DFT results

r2SCAN meta-GGA gives Sc2NiAu3 (P4mm, tetragonal) an atomic volume of 17 Å^3/atom. r2SCAN meta-GGA predicts that TaNbGe (Pnma, orthorhombic) has a Ta–Ge nearest-neighbor distance of 2.59 Å and a Nb–Ge nearest-neighbor distance of 2.68 Å. r2SCAN meta-GGA predicts that Y3Cu2Si4 (C2/m, monoclinic) has a real part of the relative permittivity at 633 nm of 3.1 and a dielectric loss factor ε″ at 633 nm wavelength of 16. r2SCAN meta-GGA predicts that Ti2Co2Ag (P4/mbm, tetragonal) has a reflectance trough wavelength of 610 nm and a reflectance at the dip of 51 %. r2SCAN meta-GGA gives ZrNb2Ga4 (I4/mmm, tetragonal) a stiffness coefficient c11 of 248 GPa, a stiffness coefficient c12 of 113 GPa, a stiffness coefficient c13 of 80.6 GPa, a stiffness coefficient c33 of 253 GPa, a stiffness coefficient c44 of 73.7 GPa and a stiffness coefficient c66 of 141 GPa. r2SCAN meta-GGA gives CoRh4Ir5 (P4/mmm) a mean Co Bader volume of 9.5 Å3, a mean Rh Bader volume of 13.0 Å3 and a mean Ir Bader volume of 15.1 Å3. HSE06 hybrid DFT gives C14H17N3O5 (P-1) a calculated band gap of 3.9 eV. r2SCAN meta-GGA gives PdCu4Au (F-43m, cubic) a colour parameter L* of 85, a color coordinate a* of -5, a CIELAB yellow-blue coordinate b* of 4 and a CIELAB chroma C* of 7. r2SCAN meta-GGA predicts that ErV2Al20 (Fd-3m, cubic) has a mean Er Bader volume of 16.3 Å3, a mean V Bader volume of 15.1 Å3 and a mean Al Bader volume of 16.2 Å3. r2SCAN meta-GGA predicts that CuZn2In (P21/m, monoclinic) has a bulk modulus K of 81 GPa. r2SCAN+rVV10 gives DySBr (Pmmn, orthorhombic) a m_e*[100] of 0.43 m_0, an effective electron mass in the c direction of 0.84 m_0 and a b-axis electron effective mass of 1.8 m_0. r2SCAN meta-GGA predicts that Sc4GaSe2S (P2/m, monoclinic) has a mean Sc Bader volume of 11.5 Å3, a mean Ga Bader volume of 29.1 Å3, a mean Se Bader volume of 29.3 Å3 and a mean S Bader volume of 26.2 Å3.